Calculated properties

According to r2SCAN, the (10-2) BaCuSi2P3 surface (space group P21/m) (BaCu termination above Si2P, from the bulk band edges) has a conduction band minimum below the vacuum level of 3.13 eV.
At the r2SCAN level, the (10-10) surface plane of lithium tantalum niobium oxide Li8TaNb7O24 (space group R3) (4 O termination above Li4TaNb3O4, from the bulk band edges) shows a conduction band minimum below the vacuum level of 4.31 eV.
At the r2SCAN+rVV10 level, the (100) ordered Hg0.5Cd0.5Te surface (space group Pmn21) (HgCdTe2 termination above HgCdTe2, from the bulk band edges) shows a conduction band minimum below the vacuum level of 4.86 eV.
According to HSE06, the (11-1) H-lanthanum orthoborate surface (O termination above O and O, from the bulk band edges) has a conduction band minimum below the vacuum level of 0.79 eV.
According to r2SCAN, the (100) surface of Ru2Ge3 (space group P-4c2) (ending in Ge over 2 Ru, from the bulk band edges) has a conduction band minimum below the vacuum level of 4.12 eV.
At the HSE06 level, the (100) surface plane of platinum selenide PtSe (space group P42/mmc) (half a layer of PtSe2 termination above Pt, from the bulk band edges) shows a conduction band minimum below the vacuum level of 5.29 eV.
At the HSE06 level, the (11-20) surface plane of magnesium scandium tantalum oxide Mg2ScTaO6 (space group R3) (O termination above 2 O, from the bulk band edges) shows a conduction band minimum below the vacuum level of 1.95 eV.
At the r2SCAN level, the (110) surface of Ca2BeSi2O7 (space group P-421m) (ending in Ca over 2 O, from the bulk band edges) shows a conduction band minimum below the vacuum level of 0.28 eV.
At the HSE06 level, the (100) surface of K3AuSn4 (space group Pmmn) (ending in Sn over K3AuSn2, from the bulk band edges) shows a conduction band minimum below the vacuum level of 3.08 eV.
At the r2SCAN level, the (01-12) surface of BiAlF6 (space group R-3) (ending in F over 2 F, from the bulk band edges) shows a conduction band minimum below the vacuum level of 2.82 eV.
At the HSE06 level, the (010) surface of Na2Cu2Si4O11 (space group P-1) (ending in Na over O and Si, from the bulk band edges) shows a conduction band minimum below the vacuum level of 1.86 eV.
At the HSE06 level, the (001) LiNO3·3H2O surface (space group Cmcm) (half a layer of Li termination above O, from the bulk band edges) shows a conduction band minimum below the vacuum level of 2.48 eV.
According to r2SCAN, the (011) ordered Sn0.25Ge0.75O2 surface (space group Immm) (2 O termination above SnGe, from the bulk band edges) has a conduction band minimum below the vacuum level of 6.24 eV.
According to HSE06, the (100) selenium disulphide surface (space group P1) (S termination above S and S, from the bulk band edges) has a conduction band minimum below the vacuum level of 3.76 eV.
At the HSE06 level, the (010) surface of PbZrO3 (space group Pbam) (ending in half a plane of O over O, from the bulk band edges) shows a conduction band minimum below the vacuum level of 2.43 eV.
At the r2SCAN level, the (100) surface plane of copper cadmium fluoride CuCdF4 (space group I4/mcm) (2 F termination above CuCd, from the bulk band edges) shows a conduction band minimum below the vacuum level of 5.92 eV.
According to HSE06, the (001) surface of NpI3 (space group Cmcm) (ending in I over NpI, I and I, from the bulk band edges) has a conduction band minimum below the vacuum level of 4.06 eV.
In the lab, Si3N4 (amorphous) shows an electron affinity of 2 eV. According to HSE06, the (11-20) alpha-trisilicon tetranitride surface (space group P31c) (half a layer of N termination above Si, from the bulk band edges) has a conduction band minimum below the vacuum level of 2.72 eV.
At the r2SCAN+U+rVV10 level, the (100) surface plane of sodium molybdenum chloride NaMo6Cl13 (space group P-1) (Na termination above Cl, from the bulk band edges) shows a conduction band minimum below the vacuum level of 3.83 eV.
According to r2SCAN+U, the (010) double perovskite Y2CoRuO6 surface (half a layer of O termination above half a layer of O and Y, from the bulk band edges) has a conduction band minimum below the vacuum level of 4.72 eV.
At the HSE06 level, the (0001) BiSb3Te6 surface (space group R-3m) (4 Te termination above BiSb3, from the bulk band edges) shows a conduction band minimum below the vacuum level of 4.34 eV.
At the HSE06 level, the (110) surface plane of silver mercury aluminum telluride AgHg2AlTe4 (space group I-42m) (half a layer of Hg termination above Te, from the bulk band edges) shows a conduction band minimum below the vacuum level of 4.51 eV.
At the HSE06 level, the (100) RuSbAs surface (space group Pmn21) (half a layer of RuSbAs termination above RuSbAs, from the bulk band edges) shows a conduction band minimum below the vacuum level of 4.00 eV.
According to r2SCAN+U, the (01-12) surface of MnTi4(PO4)6 (space group R-3) (ending in P over 2 O, from the bulk band edges) has a conduction band minimum below the vacuum level of 6.51 eV.